DFT results

According to PET-OMat-S (machine-learned potential), Ni2AgCu5 (C2/m) (+3% uniaxial strain along [001]) has an energy relative to the unstrained cell of 4.813 meV/atom and a uniaxial stress, positive in tension of 4.204 GPa.
At the DFT-HSE06 level, Sc2Ni6B (Fm-3m, #225) ([110] axis strained uniaxially by +1.6%) shows a density of states within about 0.2 eV of the Fermi level of 0.484 states/eV per atom, an energy relative to the unstrained cell of -2.954 meV/atom and a uniaxial stress, positive in tension of -1.272 GPa.